Formula, Symmetry, Functional, Result
Pb5Zr3Ti2O15, "Cmm2, no. 35", r²SCAN, n(Pb 6s) per atom summed over filled states 1.8; occupied Pb 6s band center relative to the valence band maximum -5.69 eV; n(Pb 6p) per atom summed over filled states 0.9; occupied Pb 6p band center relative to the valence band maximum -3.20 eV; n(Zr 4d) per atom summed over filled states 1.8; occupied Zr 4d band center relative to the valence band maximum -3.44 eV
C6O10N10F2, "P21/c, no. 14", r2SCAN+rVV10 shifted to the HSE06 gap, refractive index at 589 nm at 49° to the c axis 1.70; refractive index at 589 nm for light polarized along b 1.76; RI at 589 nm (vibration direction 21° from a) 1.91
Nb3SeI4Br3, P3m1, r2SCAN+rVV10, heat of formation -0.93 eV per atom
C12H26O2, P21/c, r2SCAN+rVV10, n(C 2p) per atom summed over filled states 3.1; occupied C 2p band center relative to the valence band maximum -3.78 eV; n(H 1s) per atom summed over filled states 0.7; occupied H 1s band center relative to the valence band maximum -4.17 eV; n(O 2p) per atom summed over filled states 4.8; occupied O 2p band center relative to the valence band maximum -3.16 eV
RbCa2IO6, Pnnm, r²SCAN, ΔE_hull 0.0 meV per atom; cohesive energy (E_coh) 4.24 eV per atom; calculated density 4.30 g/cm³; formation energy E_f calculated with spin–orbit coupling (SOC) -1.912 eV per atom
Na3TbMo2O6, "C2/m, no. 12", r2SCAN+U, C44 47.8 GPa; C55 49.4 GPa; C66 68.9 GPa; C15 -7.4 GPa; C25 3.8 GPa; C35 -1.4 GPa
Sr3LaAl3TaO12, "Cmmm, no. 65", r²SCAN, Bader partial charge averaged over Sr sites 1.62 e; Bader partial charge averaged over La sites 2.16 e; Bader partial charge averaged over Al sites 2.60 e; Bader partial charge averaged over Ta sites 2.98 e; Bader partial charge averaged over O sites -1.48 e
Sr3Mn2Cu2Sb4, "P-3m1, no. 164", r2SCAN+rVV10, NN Cu–Sb separation 2.61 angstrom; NN Mn–Sb separation 2.71 angstrom; NN Sr–Sb separation 3.33 angstrom
NbTcSi, "P-62m, no. 189", r²SCAN, NN Tc–Si separation 2.41 angstrom; NN Nb–Si separation 2.65 angstrom
Cu6GeMoS8, "F-43m, no. 216", r2SCAN shifted to the HSE06 gap, α_dir(589 nm) 49 per μm; ideal solar cell efficiency for a 0.5 μm thick absorber with direct absorption only 17.4 %
Sr3Mn2N4, Pnna, r2SCAN shifted to the HSE06 gap, calculated absorption onset energy minus bandgap 0.11 eV; optical absorption edge at 10 μm⁻¹ (direct transitions only) 1.73 eV; α_dir(589 nm) 20 per μm; ideal solar cell efficiency for a 0.5 μm thick absorber with direct absorption only 29.5 %
FeU2S5, "C2/c, no. 15", r²SCAN, iron electric field gradient (Vzz) -11.8 ×10²¹ V/m²; ηQ(Fe) 0.15